DFT results

NbRu7 (No. 35) was studied in HSE06, where its E_f equals -0.1 eV per atom.
Na2Mg2PAs (No. 99) was studied in LAK (remark: doubtful: the cell isn't fully relaxed), where its E_f equals -0.7 eV per atom.
MoPt2Se4Te2 (No. 164) was studied in r2SCAN (remark: doubtful: it includes the strain energy of another functional's geometry), where its E_f equals -0.4 eV per atom.
IrPt (No. 166) was studied in MACE-MPA-0 (machine-learned potential), where its E_f equals 0.1 eV per atom.
Rb3YBr6 (No. 148) was studied in r²SCAN+rVV10, where its E_f equals -2.3 eV per atom.
Hf2ZrC3 (No. 139) was studied in PET-OMAD-S (machine-learned potential), where its E_f equals -1.0 eV per atom.
Within PET-OMat-S (machine-learned potential), MoV2TaC4 (No. 160) is found to have an E_f of -0.3 eV per atom.
CuNi4AlP (No. 123) was studied in r2SCAN, where its E_f equals -0.5 eV per atom.
HgGeF6 (No. 148) was studied in LDA, where its E_f equals -2.3 eV per atom.
Hf3TaAl2C2 (No. 156) was studied in r²SCAN+SOC, where its E_f equals -0.8 eV per atom.
Within r2SCAN, MgRhCu2 (I4/mmm) is found to have an E_f of -0.1 eV per atom.
Within LDA, LiCa2PO (No. 123) is found to have an E_f of -2.0 eV per atom.
CdZn3S3Se (No. 160) was studied in PBEsol, where its E_f equals -0.7 eV per atom.
Within r2SCAN, Sn4GeS5 (No. 166) is found to have an E_f of -0.4 eV per atom.
Within rVV10, CuC2N2O2 (P-1) (remark: not the ground state) is found to have an E_f of -0.3 eV per atom.
Within AM05, Bi4TeSe5 (No. 8) (remark: doubtful: it includes the strain energy of another functional's geometry) is found to have an E_f of -0.4 eV per atom.
Mg3Y2Mn (No. 123) was studied in optB88-vdW (remark: doubtful: it includes the strain energy of another functional's geometry), where its E_f equals 0.1 eV per atom.
Li2SnPbBr6 (No. 6) was studied in SevenNet-0 (machine-learned potential), where its E_f equals -1.2 eV per atom.
TaVSi2Sb2 (No. 99) was studied in PBEsol, where its E_f equals -0.4 eV per atom.
ZrV3Ru4 (No. 123) was studied in OFR2 (remark: doubtful: it includes the strain energy of another functional's geometry), where its E_f equals -0.3 eV per atom.
VNi (No. 10) was studied in r²SCAN+rVV10, where its E_f equals -0.2 eV per atom.
RhPt (No. 166) was studied in rVV10, where its E_f equals 0.0 eV per atom.
Within r²SCAN+D3(BJ), NaK2Cl3 (No. 139) is found to have an E_f of -2.2 eV per atom.
Within MACE-MPA-0+D3(BJ) (machine-learned potential), HfZr2O6 (No. 162) is found to have an E_f of -3.5 eV per atom.
Within TM, NaLiMgSe2 (I-4m2) is found to have an E_f of -1.2 eV per atom.
Y2Cu2Ga (No. 65) was studied in MACE-MPA-0 (machine-learned potential), where its E_f equals -0.4 eV per atom.
LaMoN2 (P4/mmm) was studied in TM, where its E_f equals -1.1 eV per atom.
Within PET-OMat-S (machine-learned potential), Mg3ZnSi2S8 (No. 166) is found to have an E_f of -0.9 eV per atom.
KLi2Bi (No. 59) was studied in r2SCAN, where its E_f equals -0.6 eV per atom.
Within r2SCAN, Sr4Au2N (No. 139) is found to have an E_f of -0.7 eV per atom.
Within vdW-DF-cx, LaMg6Al2 (P4/mmm) is found to have an E_f of -0.1 eV per atom.
MoIr (P4/mmm) was studied in RPA@r²SCAN, where its E_f equals -0.3 eV per atom.